DFT results

formula	space group	system	theory	result
tetragonal Cr2PdCu intermetallic	P4/mmm, #123	-	r2SCAN	formation energy 0.0 eV per atom
Ag3AlGa2S6	P31c	+2.4% uniaxial strain along [11-20]	PBEsol+D3	theoretical smallest direct gap 1.244 eV
tetragonal VFe6Ni7 intermetallic	P4/mmm, #123	-	r2SCAN	density of states within about 0.4 eV of the Fermi level 0.621 states/eV per atom; spin polarisation near the Fermi level -39.82 %; largest spin moment on one atom 2.854 μB
orthorhombic ordered Ta0.25Nb0.75S2	Imm2, #44	at 1.5 GPa	r²SCAN+D3(BJ)	longest distance from S to its first shell of neighbours 2.483 Å; change in volume -3.179 %